Simulation summary

* α-aluminium oxide: r²SCAN+rVV10 volumetric mass density 4.01 g/cm^3, E_compound − E_competing phases -321 meV atom⁻¹, cohesive energy 6.58 eV per atom [experiment: density = 3.96 g/cm³ (α (corundum), ceramic, 99.9% pure), cohesive energy = 731 kcal/mol (corundum)]
* Al2TeS2 in I4_1md, No. 109: r²SCAN+rVV10 volumetric mass density 3.24 g/cm^3, E_compound − E_competing phases -7 meV atom⁻¹, cohesive energy 4.24 eV per atom
* Ca2SmIr2 in C2/m, No. 12: r2SCAN meta-GGA volumetric mass density 8.11 g/cm^3, E_compound − E_competing phases 63 meV atom⁻¹, Fermi-level density of states 0.48 per eV per atom
* LuNiAl4 in Cmcm, No. 63: r2SCAN meta-GGA volumetric mass density 5.73 g/cm^3, E_compound − E_competing phases 8 meV atom⁻¹, cohesive energy 4.44 eV per atom, Fermi-level density of states 0.30 per eV per atom
* LiIrTe2 in P-3m1, No. 164: r2SCAN meta-GGA volumetric mass density 8.55 g/cm^3, E_compound − E_competing phases 46 meV atom⁻¹, cohesive energy 3.91 eV per atom
* strontium fluorosilicate (SrSiF6) in R-3, No. 148: r2SCAN meta-GGA volumetric mass density 3.48 g/cm^3, E_compound − E_competing phases 31 meV atom⁻¹, cohesive energy 5.25 eV per atom
* TlSe-type thallium indium sulfide in I4/mcm, No. 140: r²SCAN+rVV10 volumetric mass density 6.29 g/cm^3, E_compound − E_competing phases 31 meV atom⁻¹, cohesive energy 3.47 eV per atom
* rutile platinum(IV) oxide: r2SCAN meta-GGA volumetric mass density 11.54 g/cm^3, cohesive energy 4.37 eV per atom, Fermi-level density of states 0.27 per eV per atom [experiment: PtO2 (phase not stated): density = 10200 kg/m³ (298 K)]
* Ba2OTe in R-3m: r2SCAN meta-GGA volumetric mass density 5.62 g/cm^3, cohesive energy 4.51 eV per atom
* Ca2P2S6 in P21/c: r²SCAN+rVV10 volumetric mass density 2.56 g/cm^3, E_compound − E_competing phases -139 meV atom⁻¹, cohesive energy 4.26 eV per atom
* CaPaGe3 in Immm, No. 71: r2SCAN meta-GGA volumetric mass density 7.28 g/cm^3, cohesive energy 4.58 eV per atom, Fermi-level density of states 0.54 per eV per atom
* Ra3ZrO5 in P4/mmm, No. 123: r2SCAN meta-GGA volumetric mass density 8.13 g/cm^3, E_compound − E_competing phases 7 meV atom⁻¹, cohesive energy 5.79 eV per atom